With PBEsol on HSE06 geometries, we obtain for Mg on Hf's site next to Ta on Hf's site in monoclinic HfO2 [P21/c] (charge 0, spin 1/2, about C1 symmetry, nucleus: O with 2 Hf at 1.99 to 2.06 Å and 1 Mg at 2.01 Å, 2.77 Å from the atom with the most spin) (remark: this charge is never the stable one) an isotropic part of the ¹⁷O hyperfine tensor of -5.46 MHz, an axial component of the ¹⁷O hyperfine tensor, (A∥ − A$_{iso}$)/2 of -10.0 MHz, a ¹⁷O quadrupole coupling constant of 1.10 MHz and a net unpaired spin inside the atomic Voronoi polyhedron of 0.065 electrons.